PBEsol run on ScVFe2 (P4/mmm) finished: near-Fermi-level density of states (DOS, window half-width ≈ 0.2 eV) = 0.591 states/eV per atom